TiRh4CdIn2 in No. 139 by r²SCAN => formation energy -0.54 eV/atom
ordered Sr0.25Ca0.75O in No. 166 by r2SCAN+rVV10 => formation energy -3.20 eV/atom
CuGaTeS in No. 9 by HSEsol => formation energy -0.54 eV/atom
AgZnInTe3 in No. 20, spin-paired calculation by r2SCAN+rVV10 => formation energy -0.39 eV/atom
Ca2CeO4 in Pbam by r²SCAN => formation energy -3.39 eV/atom
CaRu2O6 in No. 162 by r²SCAN => formation energy -1.66 eV/atom
CeNiRh2B in No. 99 by r²SCAN => formation energy -0.66 eV/atom
RbEr(SeO3)Cl2 in P21/c by r²SCAN => formation energy -2.25 eV/atom
LuTa3O9 in No. 11 by r²SCAN => formation energy -3.29 eV/atom
Ca4Zr4SnGe7O28 in P1 by r²SCAN => formation energy -2.66 eV/atom
ordered AgTe0.5S1.5 in No. 9 by r²SCAN => formation energy -0.09 eV/atom
Sc3MoN4 in No. 13 by r²SCAN => formation energy -1.78 eV/atom
Ba6Pt3Au in No. 11 by r²SCAN => formation energy -0.76 eV/atom
Mg8In7SbSe16S4 in P3m1 by HSE06+D3 => formation energy -0.96 eV/atom
LaRh5Si2 in No. 71 by r²SCAN => formation energy -0.84 eV/atom
TiMoC2 in No. 166 by r2SCAN+rVV10 => formation energy -0.55 eV/atom
Ge8TeSe7 in P-1 by r2SCAN+D4 => formation energy -0.19 eV/atom
Ca2CdP2 in No. 36 by optB86b-vdW => formation energy -0.99 eV/atom
LiLa2S3 in No. 12 by r²SCAN => formation energy -2.18 eV/atom
TiV2O6 in No. 8 by HSE06 => formation energy -2.71 eV/atom
K3In2Te4 in No. 58 by r2SCAN+rVV10 => formation energy -0.89 eV/atom
Th5Ru19P12 in P-62m by r²SCAN => formation energy -0.96 eV/atom
NiTiTe2 in No. 53 by r2SCAN+rVV10 => formation energy -0.67 eV/atom
Sc2Ti2N3 in No. 12 by r²SCAN => formation energy -1.78 eV/atom
FeGa2Al6 in No. 139 by r²SCAN => formation energy 0.01 eV/atom
Ta4MoMn in P4/mmm by r²SCAN => formation energy -0.10 eV/atom
La5Ni2Al3 in No. 63 by r²SCAN => formation energy -0.42 eV/atom
Bi6MoO12 in No. 148 by r²SCAN => formation energy -1.48 eV/atom
ordered ZnTe0.8Se0.2 in No. 156 by r²SCAN => formation energy -0.60 eV/atom
CoIn8(PF6)7F6 in P-1 by r²SCAN => formation energy -2.56 eV/atom
titanium pyroarsenate in No. 15 by HSE06 => formation energy -1.80 eV/atom
spinel Lu2MgSe4 by r²SCAN => formation energy -1.93 eV/atom